First-principles data

When an O atom (bonded to 1 In, 2 Ga and 1 Zn; to 1 In, 1 Ga and 1 Zn without the defect; 3.38 Å from the defect) at an O vacancy (charge 0; the missing O was bonded to 1 In, 2 Ga and 1 Zn; nearest metals Zn at 1.7 Å, Ga at 1.8 Å, Ga at 1.9 Å, In at 2.5 Å and Zn at 3.7 Å) in reduced-density amorphous InGaZnO₄ (ρ = 5.24 g cm⁻³) is calculated with DFT (r2SCAN) (remark: not checked against measurements; a learned potential made the glass; with the core hole its sign may differ), the initial-state oxygen 1s core-electron binding energy minus its mean value in the film without defects is -0.20 eV and the initial-state O 1s core-level shift (CLS) from the same atom's binding energy in the pristine structure is 0.48 eV.